Simulation summary

DFT-HSE06 predicts that a Li interstitial (Li$_{\mathrm{i}}$) in B20 ruthenium monosilicide has a d$_{NN}$(Li–Si) at q = +1 of 2.03 angstrom and a d$_{NN}$(Li–Si) at q = 0 of 2.03 angstrom.